Simulation summary

trigonal Nb<sub>3</sub>WMn<sub>8</sub> (P3m1)
functional: DFT (r2SCAN)
maximum local spin magnetic moment μ<sub>spin</sub> within a sphere: 2.95 Bohr magnetons